Computed values

a-SiO2 (4.1 OH/nm²), band of the antisymmetric C-H stretch of CH3 bonded to C (4 modes per cell) at the reacting site before the step O-H* + (O)2Hf(NEtMe)2* → (O)3Hf(NEtMe)* + HNEtMe (earlier: Hf(NEtMe)4 binds at O-H and loses NEtMe as HNEtMe, then the grafted group loses NEtMe as HNEtMe to another O-H), cell area 1.5 nm² by r2SCAN+rVV10 (remark: one small patch, and a learned potential made the glass) -> mean length of the stretching bonds 1.093 Å, Cartesian force constant between the bond's two atoms (along the bond) 30.0 eV/Å²